We ran r2SCAN on hexagonal Hf-Pt-Al compound HfPtAl in P-62m (remark: doubtful: the cells may differ in a second way, such as a distortion that only some of them made, so their differences needn't come from the stated change) and found that its density of states within about 0.4 eV of the Fermi level is 0.306 states/eV per atom.

We ran r2SCAN on a Lu-on-Ba substitution in triclinic BaCuP$_2$O$_7$ in P-1 (1 in 4) and found that its largest spin moment on one atom is 0.651 μB.

When a neutral Zn-on-Mo antisite defect in hexagonal zinc molybdenum nitride ZnMoN$_2$ in P6$_3$mc (32-atom cell) is calculated with HSE06, the calculated gap between filled and empty levels is 0.000 eV.

When a (11-20)-oriented rhombohedral Co-Pt-Cu compound CoPt$_2$Cu$_2$ surface in R3m (5.3 Å film) is calculated with r2SCAN, the surface energy is 1.95 J/m2.

When Cu substituting for Ni in SrNi2Ge in P63/mmc (1 in 16) is calculated with r2SCAN, the substitution energy is 0.21 eV.

We ran HISS on cubic Y-Pd-Ga compound Y$_2$PdGa in Fm-3m and found that its density of states within about 0.4 eV of the Fermi level is 0.448 states/eV per atom.

We ran vdW-DF2 on Ti substituting for V in ZrVGe in I4/mmm (1 in 10) and found that its density of states within about 0.4 eV of the Fermi level is 0.683 states/eV per atom.

When a (100) surface slab of barium aluminum sulfide BaAl$_2$S$_4$ (about 8 Å thick (on the ordered crystal's own axes), with Te for the outermost S) is calculated with optB88-vdW, the electron affinity is 3.33 eV.